Simulation summary

[PBEsol] Li2WO4·H2O (P21): net moment = 0.00 μB per atom
[r2SCAN+rVV10] tetragonal TaGe2 (No. 139): net moment = 0.00 μB per atom